DFT results

| Formula | Case | Functional | Remark | Barrier height per unit area along the sliding path [meV/Å²] | Peak interlayer shear stress τ_max [MPa] | Single-layer 2D elastic constant C11 [N/m] | Single-layer 2D elastic constant C12 [N/m] |
|---|---|---|---|---|---|---|---|
| bilayer of H-WSTe (S-W-Te from the bottom) on H-WSTe (Te-W-S from the bottom) sliding from AbA BcB to AbA CaC stacking | stacking sequence read from the bottom up, capital letters denote anions | r2SCAN+rVV10 | not checked against measurements | 1.782 | 465 | 125.8 | 21.8 |